Calculated properties

NbCo4Ag (F-43m) | LDA | volume: 11.8 Å³ per atom
CuAu-ordered Ga2AsP (P-4m2) | HSE06 (remark: doubtful: it includes the strain energy of another functional's geometry) | energy of mixing from GaP and GaAs in the F-43m structure: 7.575 meV/atom
AgLu2AsSe2 (I-4m2) | PBEsol | lowest optical phonon at the zone centre (negative if imaginary): 15.78 cm⁻¹ | mean electronic relative permittivity: 6.896 | long-wavelength refractive index (mean over directions): 2.626
Sn3GeRuP4 (P1) | PET-MAD-S 1.6 (machine-learned potential) | volume: 21.1 Å³ per atom
WCuIrRh (I-4m2) | rMGGAC | density of states within about 0.2 eV of the Fermi level: 0.406 states/eV per atom | mean Fermi velocity: 6.066 10⁵ m/s
In3GaAlP5 (Cm) | LDA | formation energy: -0.33 eV per atom
ZrTiZn2Cu2In2 (P-4m2) | r²SCAN | formation energy: -0.12 eV per atom
Sn7C (Amm2) | HSE06 | lowest optical phonon at the zone centre (negative if imaginary): 26.59 cm⁻¹